{"compound": "vanadium palladium silicide V6PdSi", "space_group": "Pm-3", "method": "PET-OMAD-S (machine-learned potential)", "polycrystalline longitudinal elastic wave velocity v_l [km s⁻¹]": 6.699, "transverse sound velocity v_t of the polycrystalline aggregate [km s⁻¹]": 3.578, "Debye temperature derived from elastic moduli [K]": 506.9}
{"compound": "BaTiIrGa intermetallic", "space_group": "F-43m", "method": "SevenNet-l3i5 (machine-learned potential)", "remark": "doubtful: the cell is unstable against strain in DFT", "polycrystalline longitudinal elastic wave velocity v_l [km s⁻¹]": 3.373, "transverse sound velocity v_t of the polycrystalline aggregate [km s⁻¹]": 0.759, "Debye temperature derived from elastic moduli [K]": 96.75}
{"compound": "ordered Zr0.5Ti0.5Ni3", "space_group": "Cmmm", "method": "DFT (PBEsol)", "polycrystalline longitudinal elastic wave velocity v_l [km s⁻¹]": 6.030, "transverse sound velocity v_t of the polycrystalline aggregate [km s⁻¹]": 3.108, "Debye temperature derived from elastic moduli [K]": 452.3}
{"compound": "Ir (iridium)", "space_group": "R-3m", "method": "DFT (PBEsol)", "polycrystalline longitudinal elastic wave velocity v_l [km s⁻¹]": 5.340, "transverse sound velocity v_t of the polycrystalline aggregate [km s⁻¹]": 2.913, "Debye temperature derived from elastic moduli [K]": 400.2, "experiment": "Ir (Fm-3m): transverse speed of sound 3.145 km/s (298 K, quasi-isotropic); Ir (fcc, Fm-3m): longitudinal speed of sound 5380 m/s, or 5.38 km/s (293 K); Ir (phase not stated): Debye temperature 420 K (low temperature limit)"}